Simulation summary

diamond cubic silicon (space group Fd$\bar{3}$m, No. 227), vacancy–F defect pair (V$_{\mathrm{Si}}$–F$_{\mathrm{i}}$), spin magnetic moments of 1 and 2 μB in charge states 0 and -1, respectively / DD-r²SCAN (remark: a lower electronic state was found; the spin is unsure; other motions may carry the capture; such barriers missed their lab check, and real ones can be far lower) / Marcus barrier for hole capture in charge state -1 0.74 eV
monoclinic gallium oxide, substitutional C impurity at the O site (C$_{\mathrm{O}}$), O site type: 3 × Ga at mean 1.87 Å, spin polarization 1 μB at q = +1 and 0 μB at q = 0 / HSE06 hybrid DFT (remark: one charge is never the lowest (negative U); the host also self-traps holes; such barriers missed their lab check, and real ones can be far lower) / Marcus barrier for hole capture in charge state 0 0.05 eV
4H-silicon carbide (space group P6$_3$mc, No. 186), F–vacancy defect pair (F$_{\mathrm{C}}$–V$_{\mathrm{Si}}$), hexagonal (h) C site and quasicubic (k) Si site, spin moment 0 μB (q = -1) and 1 μB (q = -2), metastable at q = -2 / DD-r²SCAN (remark: a lower electronic state was found; other motions may carry the capture; such barriers missed their lab check, and real ones can be far lower) / Marcus barrier for hole capture in charge state -2 1.88 eV
monoclinic hafnium oxide (space group P2$_1$/c, No. 14), substitutional Mo impurity at the Hf site (Mo$_{\mathrm{Hf}}$), spin magnetic moments of 2 and 3 μB in charge states 0 and -1, respectively / HSE06 hybrid DFT (remark: such barriers missed their lab check, and real ones can be far lower) / E$_b$ (Marcus), electron capture, q = 0 0.02 eV